Formula	Case	Functional	Remark	Decadic logarithm of the Eyring–Polanyi rate per bond in s⁻¹ at 80 °C with etchant at 1 mol dm⁻³
aqueous-phase reaction of HF2⁻ with Si(SiH3)(OH)2-SiH3 (Si cluster model) that breaks the Si-Si bond	microsolvated by 4 extra waters, 1 mol/L etchant, associative route	ωB97M-V/C-PCM//B3LYP-D4	this method missed its lab check; the change with temperature is unreliable	5.1